According to rev-vdW-DF2, Zr8C2SO [C2/m] (remark: doubtful: it includes the strain energy of another functional's geometry) has a mixing energy relative to Zr4CO and Zr4CS in the P2/m structure of 31.44 meV per atom.